Formula & Space group & System & experiment & Theory & Remark & Result \\
\hline
Na$_{6}$GeS & P$\bar{6}$m2 & - & - & PET-OMat-S (machine-learned potential) & - & lowest zone-center optical phonon frequency (negative if imaginary) 54.18 cm^-1 \\
GaB$_{3}$N$_{2}$As$_{2}$ & Amm2 & - & - & GGA-PBEsol & - & density 5.170 g/cm3; mean distance to the closest neighbouring atom 1.808 Å; length of lattice vector a 3.165 Å; b-axis lattice constant 6.237 Å; unit cell dimension c 9.111 Å; average nearest-neighbor distance at the 4-coordinate As site 2.084 Å \\
ordered Ge$_{0.5}$Si$_{0.5}$O$_{2}$ & P2$_{1}$/c & +1% uniaxial strain along [010] & - & GGA-PBEsol & - & length of lattice vector a 5.102 Å; b-axis lattice constant 4.365 Å; unit cell dimension c 5.101 Å; density 5.266 g/cm3; mean distance to the closest neighbouring atom 1.786 Å; shortest center-to-vertex distance in the Ge coordination polyhedron 1.863 Å \\
L12 NbRu$_{3}$ & - & - & NbRu3 (phase not stated): band gap 0 eV (a metal, no gap) & LDA (VWN) & - & theoretical band gap 0.0 eV \\
Mo$_{4}$Nb$_{2}$N$_{3}$ & C2/m & - & - & GGA-PBE & - & ΔH$_{f}$ -0.5 eV/atom \\
HfZrTaN$_{3}$ & P3m1 & at 10 GPa & - & r²SCAN & - & electronic DOS in a window of about ±0.4 eV centered on the Fermi energy 0.337 states/eV per atom \\
TiWNbC$_{2}$ & R3m & - & - & GGA-PBEsol & - & cell volume per atom 12 Å³/atom \\
Pt$_{6}$AgZn & P4/mmm & - & - & GGA-PBEsol & - & electronic DOS in a window of about ±0.2 eV centered on the Fermi energy 0.775 states/eV per atom \\
B$_{2}$AsSb & P$\bar{4}$m2 & - & - & GGA-PBEsol & - & shear modulus (VRH average) 101.5 GPa; Hill Young's modulus E$_{H}$ 237.6 GPa; C$_{11}$ 266.8 GPa; C$_{12}$ 23.58 GPa; C$_{13}$ 67.52 GPa \\
Nb$_{2}$WVO$_{8}$ & C2/m & - & - & HSE & not the ground state & largest on-site spin moment 1.587 μB \\
ordered AlP$_{0.75}$As$_{0.25}$ & Amm2 & +2.4% uniaxial strain along [010] & - & GW (G0W0 from PBE) & - & theoretical band gap 2.0 eV \\
Ga3P2As & Imm2 & - & - & r2SCAN+D3(BJ) & - & cell volume per atom 21 Å³/atom \\